DFT results

Compound & Space group & Case & Theory & Temperature coefficient of the phonon-limited resistivity at 300 K (r2SCAN, with any spin-orbit correction) [% per K] \\
\hline
Pd$_{3}$Pb$_{2}$P & Cmc2$_{1}$ & - & Ziman's formula (on r2SCAN's electron-phonon coupling, with PBEsol's spin-orbit correction) & 0.351 \\
BaPt$_{2}$ & Fd$\bar{3}$m & - & Ziman's formula (on r2SCAN's electron-phonon coupling, with PBEsol's spin-orbit correction) & 0.342 \\
TiGeSb & P4/nmm & - & Ziman's formula (on r2SCAN's electron-phonon coupling, with PBEsol's spin-orbit correction) & 0.375 \\
TaNbMo & Fmm2 & - & Ziman's formula (on r2SCAN's electron-phonon coupling, with PBEsol's spin-orbit correction) & 0.366 \\
Ni$_{5}$Zn$_{2}$Sn & I4/mmm & - & Ziman's formula (on r2SCAN's electron-phonon coupling, with PBEsol's spin-orbit correction) & 0.360 \\
CoPd$_{2}$Te$_{2}$ & Ibam & - & Ziman's formula (on r2SCAN's electron-phonon coupling, with PBEsol's spin-orbit correction) & 0.352 \\
Ba$_{2}$IrGe & R3m & - & Ziman's formula (on r2SCAN's electron-phonon coupling, with PBEsol's spin-orbit correction) & 0.344 \\
Si5Te6 & R-3m & - & Ziman's formula (on r2SCAN's electron-phonon coupling, with PBEsol's spin-orbit correction) & 0.356 \\
NaAc$_{3}$Se$_{4}$ & Cmmm & spin-orbit: if heavy & Ziman's formula (on r2SCAN's electron-phonon coupling, with PBEsol's spin-orbit correction) & 0.342 \\
Ta$_{4}$W$_{3}$Ru & Pmmm & - & Ziman's formula (on r2SCAN's electron-phonon coupling, with PBEsol's spin-orbit correction) & 0.365 \\
Sc6Sb5Se & C2/m & - & Ziman's formula (on r2SCAN's electron-phonon coupling, with PBEsol's spin-orbit correction) & 0.372 \\
Sc$_{3}$HfN$_{4}$ & Cmmm & - & Ziman's formula (on r2SCAN's electron-phonon coupling, with PBEsol's spin-orbit correction) & 0.525 \\
Ta$_{5}$Ga$_{3}$ & I4/mcm & - & Ziman's formula (on r2SCAN's electron-phonon coupling, with PBEsol's spin-orbit correction) & 0.352 \\
Ir3Zn & Imm2 & - & Ziman's formula (on r2SCAN's electron-phonon coupling, with PBEsol's spin-orbit correction) & 0.358 \\
HfZr4C4 & I4/m & - & Ziman's formula (on r2SCAN's electron-phonon coupling, with PBEsol's spin-orbit correction) & 0.485 \\
ordered Hf$_{0.5}$Zr$_{2.5}$Si$_{2}$ & P4/m & - & Ziman's formula (on r2SCAN's electron-phonon coupling, with PBEsol's spin-orbit correction) & 0.377 \\